We ran r²SCAN+rVV10 on trigonal Ca(OH)₂(0001)/bcc Mo(110) (remark: this method missed its lab check) and found that its out-of-plane static dielectric constant of the film material (bulk value) is 4.34 and its surface-normal component of the film material's bulk electronic dielectric tensor is 2.49.
When tetragonal Ti₅Te₄(100)/cubic NbO(110) is calculated with r²SCAN+rVV10, the work of separation per unit area is 1.62 J m-2, the shortest film–substrate distance is 1.92 angstrom and the contact potential Vc is 1.17 eV.